{"formula": "ZnFeNiO4", "sg": "Imma", "case": "neutral Fe vacancy, 28-atom cell", "xc": "GGA-PBE", "D(E) averaged from about 0.4 eV below to about 0.4 eV above EF [states/eV per atom]": 0.489, "spin polarization near the Fermi level [%]": -70.32, "net magnetic moment of the simulation cell (spin only) [μ_B]": 1.994, "highest spin moment of any atom [μ_B]": 1.649}